We ran r2SCAN with a full core hole on an O atom (neighbours Ga at 1.91 Å (which has 5 O), Zn at 1.97 Å (4 O), Ga at 1.98 Å (4 O), In at 2.23 Å (6 O); 2.34 Å from the defect) at an O vacancy (charge 0; the missing O was bonded to 1 In, 2 Ga and 1 Zn; nearest metals In at 1.6 Å, Ga at 1.6 Å, Ga at 2.7 Å, Zn at 3.1 Å and Ga at 3.2 Å) in amorphous In-Ga-Zn oxide (In:Ga:Zn = 3:2:1) (1 eV broadening, energy scale calibrated to ZnO's measured peak) (remark: such values missed their lab check; a learned potential made the glass; the structure isn't a minimum in HSE06) and found that its O K-edge onset energy (σ = 0.25 Mb) is 532.40 eV, its E_centroid (O K-edge XAS, 528–548 eV) is 538.81 eV, its energy of the 1st of 3 peaks in the oxygen K-edge X-ray absorption spectrum is 534.9 eV, its absorption peak position E_peak at the O K edge (peak 2 of 3) is 537.8 eV and its photon energy at the 3rd of 3 O K-edge absorption maxima is 540.1 eV. When an O atom (neighbours Ga at 1.82 Å (which has 5 O), Ga at 1.94 Å (5 O), In at 2.18 Å (6 O)) in amorphous InGaZnO4 (cooled at 270 K/ps) (defect-free, quenched sample 5, rearranged to a lower form, 1 eV broadening, energy scale calibrated to ZnO's measured peak) is calculated with r2SCAN with a full core hole (remark: such values missed their lab check; a learned potential made the glass), the O K-edge onset energy (σ = 0.25 Mb) is 532.24 eV, the E_centroid (O K-edge XAS, 528–548 eV) is 538.72 eV, the energy of the 1st of 2 peaks in the oxygen K-edge X-ray absorption spectrum is 534.0 eV and the absorption peak position E_peak at the O K edge (peak 2 of 2) is 539.3 eV. We ran r2SCAN with half a core hole on an O atom (neighbours Ga at 1.83 Å (which has 4 O), Zn at 1.97 Å (3 O), In at 2.13 Å (4 O); 2.75 Å from the defect) at an O vacancy (charge 0; the missing O was bonded to 2 In and 1 Zn; nearest metals In at 1.7 Å, In at 1.9 Å, Zn at 2.0 Å, Zn at 2.9 Å and Ga at 3.6 Å) in amorphous InGaZnO_x (In/Ga/Zn molar ratio 2/1/2) (smeared by 1 eV, energy axis anchored to the peak position measured for ZnO) (remark: such values missed their lab check; a learned potential made the glass) and found that its O K-edge onset energy (σ = 0.25 Mb) is 531.60 eV, its E_centroid (O K-edge XAS, 528–548 eV) is 538.39 eV, its energy of the 1st of 2 peaks in the oxygen K-edge X-ray absorption spectrum is 536.6 eV and its absorption peak position E_peak at the O K edge (peak 2 of 2) is 544.3 eV. When an O atom (of a hydroxyl; neighbours In at 2.22 Å (which has 5 O), In at 2.26 Å (5 O), In at 2.27 Å (6 O); H at 1.002 Å; 1.0 Å from the defect) at interstitial H (charge +1; as a hydroxyl; nearest metals In at 2.5 Å, In at 2.6 Å, In at 2.7 Å, In at 2.8 Å and Zn at 2.9 Å) in non-crystalline In-Zn oxide of metal composition In:Zn = 5:1 (smeared by 1 eV, energy axis anchored to the peak position measured for ZnO) is calculated with r2SCAN with half a core hole (remark: such values missed their lab check; a learned potential made the glass), the O K-edge onset energy (σ = 0.25 Mb) is 532.69 eV, the E_centroid (O K-edge XAS, 528–548 eV) is 539.97 eV, the energy of the 1st of 4 peaks in the oxygen K-edge X-ray absorption spectrum is 534.3 eV, the absorption peak position E_peak at the O K edge (peak 2 of 4) is 540.1 eV, the photon energy at the 3rd of 4 O K-edge absorption maxima is 541.9 eV and the energy of the 4th of 4 peaks in the oxygen K-edge X-ray absorption spectrum is 546.3 eV. We ran r2SCAN with a full core hole on an O atom (neighbours Ga at 1.81 Å (which has 4 O), Zn at 1.96 Å (5 O), In at 2.11 Å (6 O)) in amorphous InGaZnO_x (In/Ga/Zn molar ratio 1/3/6) (pristine, quenched model 6, 1 eV broadening, energies calibrated against the measured ZnO peak) (remark: such values missed their lab check; a learned potential made the glass) and found that its O K-edge onset energy (σ = 0.25 Mb) is 532.20 eV, its E_centroid (O K-edge XAS, 528–548 eV) is 538.40 eV, its energy of the 1st of 2 peaks in the oxygen K-edge X-ray absorption spectrum is 535.2 eV and its absorption peak position E_peak at the O K edge (peak 2 of 2) is 539.6 eV. When an O atom (neighbours Ga at 1.84 Å (which has 4 O), Ga at 1.88 Å (5 O), Ga at 1.95 Å (6 O)) in Ga2O3 (amorphous) (pristine, quenched model 6, 1 eV broadening, energies calibrated against the measured ZnO peak) is calculated with r2SCAN with a full core hole (remark: such values missed their lab check; a learned potential made the glass), the O K-edge onset energy (σ = 0.25 Mb) is 533.03 eV, the E_centroid (O K-edge XAS, 528–548 eV) is 538.93 eV, the energy of the 1st of 2 peaks in the oxygen K-edge X-ray absorption spectrum is 535.0 eV and the absorption peak position E_peak at the O K edge (peak 2 of 2) is 538.2 eV. We ran r2SCAN with half a core hole on an O atom (neighbours Zn at 2.01 Å (which has 4 O), Zn at 2.02 Å (4 O), In at 2.17 Å (5 O), In at 2.36 Å (5 O); 2.58 Å from the defect) at an O vacancy (charge +2; the missing O was bonded to 2 In and 2 Zn; nearest metals In at 2.4 Å, In at 2.5 Å, Zn at 2.5 Å, Zn at 2.9 Å and Zn at 2.9 Å) in non-crystalline In-Zn oxide of metal composition In:Zn = 1:3 (smeared by 1 eV, energy axis anchored to the peak position measured for ZnO) (remark: such values missed their lab check; a learned potential made the glass) and found that its O K-edge onset energy (σ = 0.25 Mb) is 531.33 eV, its E_centroid (O K-edge XAS, 528–548 eV) is 538.07 eV, its energy of the 1st of 3 peaks in the oxygen K-edge X-ray absorption spectrum is 534.2 eV, its absorption peak position E_peak at the O K edge (peak 2 of 3) is 537.1 eV and its photon energy at the 3rd of 3 O K-edge absorption maxima is 543.8 eV. When an O atom (neighbours Ga at 1.83 Å (which has 4 O), Ga at 1.86 Å (4 O), Ga at 1.94 Å (3 O); 3.0 Å from the defect) at an O vacancy (charge 0; the missing O was bonded to 1 In and 2 Ga; nearest metals Ga at 1.6 Å, Ga at 1.7 Å, In at 2.2 Å, In at 3.3 Å and Ga at 3.5 Å) in non-crystalline In-Ga oxide of metal composition In:Ga = 1:2 (smeared by 1 eV, energy axis anchored to the peak position measured for ZnO) is calculated with r2SCAN with a full core hole (remark: such values missed their lab check; a learned potential made the glass), the O K-edge onset energy (σ = 0.25 Mb) is 532.72 eV, the E_centroid (O K-edge XAS, 528–548 eV) is 539.04 eV, the energy of the 1st of 2 peaks in the oxygen K-edge X-ray absorption spectrum is 536.8 eV and the absorption peak position E_peak at the O K edge (peak 2 of 2) is 544.1 eV. When an O atom (of a hydroxyl; neighbours In at 2.12 Å (which has 5 O), Zn at 2.24 Å (5 O), In at 2.28 Å (6 O); H at 1.009 Å; 1.01 Å from the defect) at interstitial H (charge +1; as a hydroxyl; nearest metals Zn at 2.5 Å, In at 2.7 Å, In at 2.7 Å, In at 2.7 Å and Zn at 2.9 Å) in amorphous InGaZnO_x (In/Ga/Zn molar ratio 2/1/3) (smeared by 1 eV, energy axis anchored to the peak position measured for ZnO) is calculated with r2SCAN with a full core hole (remark: such values missed their lab check; a learned potential made the glass; includes a lasting rearrangement of the glass), the O K-edge onset energy (σ = 0.25 Mb) is 532.92 eV, the E_centroid (O K-edge XAS, 528–548 eV) is 539.27 eV, the energy of the 1st of 2 peaks in the oxygen K-edge X-ray absorption spectrum is 535.4 eV and the absorption peak position E_peak at the O K edge (peak 2 of 2) is 539.6 eV. We ran LAK with a full core hole on r2SCAN geometries on an O atom (neighbours In at 2.09 Å (which has 4 O), In at 2.15 Å (6 O), In at 2.16 Å (3 O); 2.3 Å from the defect) at an O vacancy (charge 0; the missing O was bonded to 2 In and 2 Zn; nearest metals In at 1.7 Å, Zn at 2.2 Å, In at 2.4 Å, Zn at 2.6 Å and Zn at 3.3 Å) in amorphous In-Zn oxide (In:Zn = 2:1) (1 eV broadening, energy scale calibrated to ZnO's measured peak) (remark: such values missed their lab check; a learned potential made the glass) and found that its O K-edge onset energy (σ = 0.25 Mb) is 530.52 eV, its E_centroid (O K-edge XAS, 528–548 eV) is 538.10 eV, its energy of the 1st of 3 peaks in the oxygen K-edge X-ray absorption spectrum is 533.0 eV, its absorption peak position E_peak at the O K edge (peak 2 of 3) is 537.0 eV and its photon energy at the 3rd of 3 O K-edge absorption maxima is 540.9 eV. When an O atom (of a hydroxyl; neighbours Zn at 1.92 Å (which has 4 O), Zn at 1.95 Å (4 O); H at 0.991 Å; 0.99 Å from the defect) at interstitial H (charge +1; as a hydroxyl; nearest metals Zn at 2.5 Å, Zn at 2.5 Å, Zn at 2.6 Å, Zn at 2.8 Å and Zn at 2.9 Å) in non-crystalline Ga-Zn oxide of metal composition Ga:Zn = 1:5 (smeared by 1 eV, energy axis anchored to the peak position measured for ZnO) is calculated with r2SCAN with a full core hole (remark: such values missed their lab check; a learned potential made the glass; includes a lasting rearrangement of the glass), the O K-edge onset energy (σ = 0.25 Mb) is 533.34 eV, the E_centroid (O K-edge XAS, 528–548 eV) is 539.50 eV, the energy of the 1st of 2 peaks in the oxygen K-edge X-ray absorption spectrum is 535.1 eV and the absorption peak position E_peak at the O K edge (peak 2 of 2) is 538.6 eV. We ran r2SCAN with half a core hole on an O atom (neighbours Ga at 1.81 Å (which has 4 O), Zn at 2.00 Å (5 O), In at 2.15 Å (6 O), In at 2.51 Å (6 O)) in amorphous InGaZnO_x (In/Ga/Zn molar ratio 2/2/1) (pristine, quenched model 8, 1 eV broadening, energies calibrated against the measured ZnO peak) (remark: such values missed their lab check; a learned potential made the glass) and found that its O K-edge onset energy (σ = 0.25 Mb) is 531.97 eV, its E_centroid (O K-edge XAS, 528–548 eV) is 539.07 eV, its energy of the 1st of 3 peaks in the oxygen K-edge X-ray absorption spectrum is 534.4 eV, its absorption peak position E_peak at the O K edge (peak 2 of 3) is 538.3 eV and its photon energy at the 3rd of 3 O K-edge absorption maxima is 541.9 eV. We ran LAK with a full core hole on r2SCAN geometries on an O atom (neighbours Zn at 1.98 Å (which has 4 O), Zn at 2.00 Å (5 O), In at 2.21 Å (6 O), In at 2.36 Å (6 O)) in non-crystalline In-Zn oxide of metal composition In:Zn = 1:2 (pristine, quenched model 7, 1 eV broadening, energies calibrated against the measured ZnO peak) (remark: such values missed their lab check; a learned potential made the glass) and found that its O K-edge onset energy (σ = 0.25 Mb) is 531.49 eV, its E_centroid (O K-edge XAS, 528–548 eV) is 538.19 eV, its energy of the 1st of 3 peaks in the oxygen K-edge X-ray absorption spectrum is 533.0 eV, its absorption peak position E_peak at the O K edge (peak 2 of 3) is 537.3 eV and its photon energy at the 3rd of 3 O K-edge absorption maxima is 544.7 eV. We ran r2SCAN with a full core hole on an O atom (neighbours Zn at 1.91 Å (which has 4 O), Zn at 1.99 Å (5 O), In at 2.16 Å (6 O), In at 2.28 Å (5 O)) in non-crystalline In-Zn oxide of metal composition In:Zn = 1:5 (pristine, quenched model 5, 1 eV broadening, energies calibrated against the measured ZnO peak) (remark: such values missed their lab check; a learned potential made the glass) and found that its O K-edge onset energy (σ = 0.25 Mb) is 531.84 eV, its E_centroid (O K-edge XAS, 528–548 eV) is 538.72 eV, its energy of the 1st of 3 peaks in the oxygen K-edge X-ray absorption spectrum is 533.4 eV, its absorption peak position E_peak at the O K edge (peak 2 of 3) is 539.4 eV and its photon energy at the 3rd of 3 O K-edge absorption maxima is 541.9 eV. When an O atom (of a hydroxyl; neighbours Ga at 1.90 Å (which has 4 O), Zn at 2.04 Å (4 O), Zn at 2.26 Å (5 O); H at 1.011 Å; 1.01 Å from the defect) at interstitial H (charge +1; as a hydroxyl; nearest metals Zn at 2.3 Å, Zn at 2.5 Å, Ga at 2.6 Å, Zn at 2.8 Å and Zn at 2.9 Å) in non-crystalline Ga-Zn oxide of metal composition Ga:Zn = 1:2 (smeared by 1 eV, energy axis anchored to the peak position measured for ZnO) is calculated with r2SCAN with half a core hole (remark: such values missed their lab check; a learned potential made the glass), the O K-edge onset energy (σ = 0.25 Mb) is 533.53 eV, the E_centroid (O K-edge XAS, 528–548 eV) is 540.39 eV, the energy of the 1st of 3 peaks in the oxygen K-edge X-ray absorption spectrum is 537.2 eV, the absorption peak position E_peak at the O K edge (peak 2 of 3) is 542.2 eV and the photon energy at the 3rd of 3 O K-edge absorption maxima is 546.6 eV. We ran LAK with a full core hole on r2SCAN geometries on an O atom (neighbours Ga at 1.85 Å (which has 5 O), Ga at 1.88 Å (4 O), Ga at 2.10 Å (5 O)) in amorphous In-Ga oxide (In:Ga = 1:5) (defect-free, quenched sample 6, 1 eV broadening, energy scale calibrated to ZnO's measured peak) (remark: such values missed their lab check; a learned potential made the glass) and found that its O K-edge onset energy (σ = 0.25 Mb) is 532.27 eV, its E_centroid (O K-edge XAS, 528–548 eV) is 538.88 eV, its energy of the 1st of 3 peaks in the oxygen K-edge X-ray absorption spectrum is 534.0 eV, its absorption peak position E_peak at the O K edge (peak 2 of 3) is 538.6 eV and its photon energy at the 3rd of 3 O K-edge absorption maxima is 547.3 eV. We ran r2SCAN with half a core hole on the mean spectrum of 8 random O atoms in amorphous In-Ga-Zn oxide (In:Ga:Zn = 3:1:2) (defect-free, quenched sample 5, 1 eV broadening, energy scale calibrated to ZnO's measured peak) (remark: such values missed their lab check; a learned potential made the glass) and found that its O K-edge onset energy (σ = 0.25 Mb) is 531.58 eV, its E_centroid (O K-edge XAS, 528–548 eV) is 538.73 eV, its energy of the 1st of 2 peaks in the oxygen K-edge X-ray absorption spectrum is 535.0 eV and its absorption peak position E_peak at the O K edge (peak 2 of 2) is 537.3 eV. When an O atom (neighbours Ga at 1.87 Å (which has 4 O), Zn at 1.93 Å (4 O), In at 2.23 Å (6 O); 1.43 Å from the defect) at an O vacancy (charge +2; the missing O was bonded to 2 Ga and 1 Zn; nearest metals Zn at 2.0 Å, Ga at 2.3 Å, Ga at 2.6 Å, In at 3.0 Å and Ga at 3.7 Å) in amorphous InGaZnO_x (In/Ga/Zn molar ratio 1/4/1) (smeared by 1 eV, energy axis anchored to the peak position measured for ZnO) is calculated with LAK with a full core hole on r2SCAN geometries (remark: such values missed their lab check; a learned potential made the glass; includes a lasting rearrangement of the glass), the O K-edge onset energy (σ = 0.25 Mb) is 531.82 eV, the E_centroid (O K-edge XAS, 528–548 eV) is 537.96 eV, the energy of the 1st of 3 peaks in the oxygen K-edge X-ray absorption spectrum is 534.8 eV, the absorption peak position E_peak at the O K edge (peak 2 of 3) is 537.1 eV and the photon energy at the 3rd of 3 O K-edge absorption maxima is 545.3 eV. When an O atom (neighbours Ga at 1.81 Å (which has 4 O), Zn at 1.90 Å (4 O), Zn at 2.00 Å (3 O); 3.02 Å from the defect) at an O vacancy (charge 0; the missing O was bonded to 2 In, 1 Ga and 1 Zn; nearest metals Zn at 1.4 Å, In at 1.8 Å, In at 2.3 Å, Ga at 2.7 Å and Ga at 3.8 Å) in amorphous InGaZnO_x (In/Ga/Zn molar ratio 2/3/1) (smeared by 1 eV, energy axis anchored to the peak position measured for ZnO) is calculated with LAK with a full core hole on r2SCAN geometries (remark: such values missed their lab check; a learned potential made the glass), the O K-edge onset energy (σ = 0.25 Mb) is 532.11 eV, the E_centroid (O K-edge XAS, 528–548 eV) is 538.60 eV, the energy of the 1st of 3 peaks in the oxygen K-edge X-ray absorption spectrum is 535.5 eV, the absorption peak position E_peak at the O K edge (peak 2 of 3) is 540.7 eV and the photon energy at the 3rd of 3 O K-edge absorption maxima is 545.7 eV. When an O atom (of a hydroxyl; neighbours Ga at 1.89 Å (which has 4 O), Ga at 1.97 Å (5 O); H at 0.984 Å; 0.98 Å from the defect) at interstitial H (charge +1; as a hydroxyl; nearest metals Ga at 2.3 Å, Ga at 2.4 Å, In at 2.8 Å, Ga at 2.9 Å and In at 3.0 Å) in amorphous InGaZnO_x (In/Ga/Zn molar ratio 1/2/1) (smeared by 1 eV, energy axis anchored to the peak position measured for ZnO) is calculated with LAK with a full core hole on r2SCAN geometries (remark: such values missed their lab check; a learned potential made the glass; includes a lasting rearrangement of the glass), the O K-edge onset energy (σ = 0.25 Mb) is 534.24 eV, the E_centroid (O K-edge XAS, 528–548 eV) is 539.30 eV, the energy of the 1st of 2 peaks in the oxygen K-edge X-ray absorption spectrum is 537.2 eV and the absorption peak position E_peak at the O K edge (peak 2 of 2) is 542.2 eV. We ran r2SCAN with half a core hole on an O atom (neighbours Ga at 1.82 Å (which has 4 O), Ga at 1.88 Å (4 O), Zn at 1.99 Å (4 O)) in non-crystalline Ga-Zn oxide of metal composition Ga:Zn = 2:1 (pristine, quenched model 6, 1 eV broadening, energies calibrated against the measured ZnO peak) (remark: such values missed their lab check; a learned potential made the glass) and found that its O K-edge onset energy (σ = 0.25 Mb) is 532.44 eV, its E_centroid (O K-edge XAS, 528–548 eV) is 539.71 eV, its energy of the 1st of 3 peaks in the oxygen K-edge X-ray absorption spectrum is 534.1 eV, its absorption peak position E_peak at the O K edge (peak 2 of 3) is 540.0 eV and its photon energy at the 3rd of 3 O K-edge absorption maxima is 542.0 eV. We ran r2SCAN with half a core hole on an O atom (neighbours Ga at 1.79 Å (which has 4 O), In at 2.10 Å (6 O), In at 2.13 Å (6 O)) in non-crystalline In-Ga oxide of metal composition In:Ga = 2:1 (pristine, quenched model 3, 1 eV broadening, energies calibrated against the measured ZnO peak) (remark: such values missed their lab check; a learned potential made the glass) and found that its O K-edge onset energy (σ = 0.25 Mb) is 532.00 eV, its E_centroid (O K-edge XAS, 528–548 eV) is 538.93 eV, its energy of the 1st of 2 peaks in the oxygen K-edge X-ray absorption spectrum is 534.1 eV and its absorption peak position E_peak at the O K edge (peak 2 of 2) is 537.7 eV. We ran LAK with a full core hole on r2SCAN geometries on an O atom (neighbours Ga at 1.87 Å (which has 4 O), Ga at 1.95 Å (5 O), Zn at 1.96 Å (4 O)) in amorphous InGaZnO_x (In/Ga/Zn molar ratio 1/3/2) (pristine, quenched model 6, 1 eV broadening, energies calibrated against the measured ZnO peak) (remark: such values missed their lab check; a learned potential made the glass) and found that its O K-edge onset energy (σ = 0.25 Mb) is 532.31 eV, its E_centroid (O K-edge XAS, 528–548 eV) is 538.34 eV, its energy of the 1st of 3 peaks in the oxygen K-edge X-ray absorption spectrum is 534.8 eV, its absorption peak position E_peak at the O K edge (peak 2 of 3) is 536.9 eV and its photon energy at the 3rd of 3 O K-edge absorption maxima is 539.7 eV. When an O atom (neighbours In at 2.05 Å (which has 4 O), In at 2.19 Å (5 O), In at 2.22 Å (6 O)) in non-crystalline In-Ga oxide of metal composition In:Ga = 1:1 (pristine, quenched model 6, 1 eV broadening, energies calibrated against the measured ZnO peak) is calculated with LAK with a full core hole on r2SCAN geometries (remark: such values missed their lab check; a learned potential made the glass), the O K-edge onset energy (σ = 0.25 Mb) is 530.76 eV, the E_centroid (O K-edge XAS, 528–548 eV) is 538.04 eV, the energy of the 1st of 3 peaks in the oxygen K-edge X-ray absorption spectrum is 532.9 eV, the absorption peak position E_peak at the O K edge (peak 2 of 3) is 537.5 eV and the photon energy at the 3rd of 3 O K-edge absorption maxima is 545.5 eV.